r²SCAN+rVV10 run on β-Si3N4(0001) with 6.0 Si-H and 6.0 NH per nm², surface Si atom (bonded to 3 N, and to O of the adsorbate; 0.1 Å below the adsorbate-free surface's top heavy atom) beside reacted atomic O (turned into OH (with H from the slab, on Si)), adsorbate coverage of 0.67 per nm² (remark: other products may be lower) finished: Si-N bond length (min) = 1.71 Å, longest Si-N bond distance = 1.74 Å, Si–O bond length to the adsorbate = 1.64 Å